DFT results

## InGaZnO$_4$ (amorphous, low density, 4.75 g/cm³), O vacancy (charge +1; the missing O was bonded to 1 In, 1 Ga and 1 Zn; nearest metals In at 1.8 Å, Zn at 2.0 Å, Ga at 2.8 Å, In at 3.6 Å and Zn at 4.0 Å)
r²SCAN results
remark: not checked against measurements; a learned potential made the glass; this form is never the stable one in HSE06
rms width of the whole ESR spectrum from In, Ga and H hyperfine coupling: 410.4 mT
root-mean-square width of the entire electron spin resonance spectrum arising from indium, gallium and hydrogen hyperfine interactions (neglecting the nucleus that broadens it most): 2.3 mT
PR_spin (fraction of cell, ≈170 atoms): 0.032

## aqueous cleavage of the Si-O bond of SiF2-O in the ring SiF2O(SiH2O)4 (a cluster model of SiO2) by HF with H3O⁺, 3 extra explicit H2O, [preassociated etchant] = 1 M, associative mechanism
ωB97M-V/SMD//B3LYP-D4 results
remark: this method missed its lab check
free energy of activation ΔG$_{act}$ (25 °C, max. rise from reactants or any prior minimum): 53.5 kJ mol⁻¹
decadic logarithm of the Eyring–Polanyi rate per bond in s⁻¹ at 25 °C with the pre-formed etchant complex at 1 mol dm⁻³: 3.4

## wurtzite AlN co-doped with Mg (8.33% of cation sites) and Zr (8.33% of cation sites), (0001) monodomain film, in-plane biaxial strain -2%, a single quasi-random Al$_{40}$Mg$_4$Zr$_4$N$_{48}$ configuration
r2SCAN+rVV10 results
clamped-ion e33: -0.56 C/m2
e33, ionic part: 2.05 C/m2
elastic constant C33 without internal-strain relaxation: 466 GPa

## H_i near the o-Hf$_{0.5}$Zr$_{0.5}$O$_2$(100)/a-SiO$_2$ interface, 4.1 Å into the orthorhombic Hf0.5Zr0.5O2 from interface 1, bonded to 1 O at charge +1, bonded to 1 Hf + 1 Zr at charge -1
TASK results
remark: one site in one model; the H stays a proton, with its electrons on the stack's own atoms; the same calculation in HSE06 missed its lab check
spacing of the (q/q−1) and (q+1/q) charge transition levels, U_eff = ε(q/q−1) − ε(q+1/q), at q = 0: -2.88 eV

## c-Si, vacancy adjacent to a tellurium substitutional, charge +1, spin 1/2, about Cs symmetry, nucleus: Si with 4 Si at 2.34 to 2.38 Å, 5.94 Å from the atom with the most spin, mean of 2 alike
PBEsol on HSE06 geometries results
remark: the isotropic part lacks core polarization
A$_{iso}$(²⁹Si): -12.5 MHz
axial component b of the ²⁹Si hyperfine tensor (A∥ = a + 2b): -3.29 MHz

## CuCl$_2$(s) in C2/m, etch reaction CuCl2(s) + 2 pyridine(g) → CuCl2(py)2(g) (py = pyridine)
RPBE//r2SCAN+rVV10 results
remark: only r2SCAN+rVV10 has a lab check's verdict
overall reaction energy per removed atom: -0.69 eV

## θ-Al2O3 in C2/m, vacancy of Al next to a vacancy of O, charge -2, spin 1/2, on the Al site with 4 O at a mean 1.77 Å and the O site with 3 Al at a mean 1.83 Å, about Cs symmetry, nucleus: Al with 5 O at 1.85 to 1.99 Å, with the most spin, mean of 2 alike
PBEsol on HSE06 geometries results
e²qQ/h of ²⁷Al: 6.15 MHz
net spin within the atom's Voronoi cell: 0.284 electrons

## aqueous cleavage of the Si-O bond of Si(CH3)-O at a corner of the cage Si4O6, whose other corners bear H (a cluster model of a low-k organosilicate) by H3PO4, microsolvated by 3 extra waters, 1 mol/L etchant, associative route
ωB97M-V/C-PCM//B3LYP-D4 results
remark: this method missed its lab check
ΔG$_{RC}$ relative to isolated reactants (T = 25 °C): 36.4 kJ mol⁻¹
G(adduct intermediate) − G(separated reactants) at 25 °C: 68.4 kJ mol⁻¹
Gibbs free energy of TS2 (Si–O bond cleavage with 2 H transfers) relative to the separated reactants at 25 °C: 78.0 kJ mol⁻¹
Gibbs energy ΔG of the post-reactive complex relative to the reactants at infinite separation (25 °C): -48.8 kJ mol⁻¹

## LiIr in P$\bar{6}$m2, No. 187, structure optimized with r2SCAN
LAK results
resistivity–mean free path product for transport along a, constant-λ approximation: 5.46 ×10⁻¹⁶ Ω m²
c-axis ρ₀λ figure of merit in the constant-mean-free-path approximation: 935 ×10⁻¹⁶ Ω m²
resistivity times electron mean free path (same λ for all states, from the directional mean of the conductivity): 8.16 ×10⁻¹⁶ Ω m²

## the reaction AlH(acac)* → Al(acac)* + H* on Ni(111), acac: acetylacetonate
RPBE//rev-vdW-DF2 results
remark: the top lies below the separated reactants or products
intrinsic activation energy of the surface step, from the adsorbed reactant: -0.02 eV

## the reaction CH2* → CH* + H* on Si-terminated IrSi(011) (axes b < a < c)
rev-vdW-DF2 results
remark: not checked against measurements
ΔE$_r$ (each adsorbed species calculated separately): 0.76 eV

## free pair of neutral scandium and nickel atoms, state: lowest found, energy reference: free atoms
scalar-relativistic PBE0 results
remark: not checked against measurements
two-body interaction energy at 0.5 Å separation: 1069.9 eV
two-body interaction energy at 0.6 Å separation: 545.9 eV
two-body interaction energy at 0.7 Å separation: 294.3 eV
two-body interaction energy at 0.8 Å separation: 168.3 eV
two-body interaction energy at 0.9 Å separation: 100.1 eV
two-body interaction energy at 1 Å separation: 59.90 eV